exchange reaction InF3(g) + Si2H6(g) → InHF2(g) + SiH3SiH2F(g) by PW6B95-D3(BJ)//ωB97X-D3(BJ) (remark: not checked against measurements) => ΔH_rxn at 298 K -101.9 kJ mol⁻¹
SiH2Cl2 + H2O2 → SiHCl2OOH + H2 (gas-phase protonolysis) by PBE0-D3(BJ)//ωB97X-D3(BJ) => ΔH_rxn at 298 K -78.6 kJ mol⁻¹
gas-phase reaction Zn(nPr)2 → ZnH(nPr) + propene by ωB97M(2)//PBE0-D3(BJ) (remark: not checked against measurements) => enthalpy of reaction at 298 K 97.8 kJ mol⁻¹
gas-phase reaction Al(iPr-amd)(CH3)2 → Al(CH3)2 + iPr-amd, iPr-amd: N,N'-diisopropylacetamidinate by ωB97M-V//PBE0-D3(BJ) (remark: not checked against measurements) => enthalpy of reaction at 298 K 516.9 kJ mol⁻¹
gas-phase reaction SiH(CH3)3 → Si(CH3)2 + CH4 by r²SCAN-D4//PBE0-D3(BJ) (remark: not checked against measurements) => enthalpy of reaction at 298 K 234.9 kJ mol⁻¹
gas-phase reaction Si2Cl6 + HF → SiFCl3 + SiHCl3 by ωB97M-V//PBE0-D3(BJ) (remark: not checked against measurements) => enthalpy of reaction at 298 K -144.7 kJ mol⁻¹, ΔG_rxn at 298 K and 1 bar -153 kJ mol⁻¹, ΔG_rxn at 500 K and 1 bar -161 kJ mol⁻¹, ΔG_rxn at 700 K and 1 bar -169 kJ mol⁻¹
gas-phase oxidative addition Ru(CH3)Cp(CO) + SiH2Cl2 → RuH(SiHCl2)(CH3)Cp(CO) by ωB97M-V//ωB97X-D3(BJ) (remark: this method missed its lab check on transition metals' reaction enthalpies; the bond is only partly broken in the product) => ΔH_rxn at 298 K -176.3 kJ mol⁻¹, Gibbs free energy change for the reaction at 100 °C and 1 bar -102.9 kJ mol⁻¹, Gibbs free energy change for the reaction at 200 °C and 1 bar -82.7 kJ mol⁻¹, Gibbs free energy change for the reaction at 300 °C and 1 bar -62.6 kJ mol⁻¹, Gibbs free energy change for the reaction at 400 °C and 1 bar -42.6 kJ mol⁻¹
gas-phase reaction HfH4 + NH3 → HfH3(NH2) + H2 by CCSD(T)//PBE0-D3(BJ) (remark: not checked against measurements) => enthalpy of reaction at 298 K -140.5 kJ mol⁻¹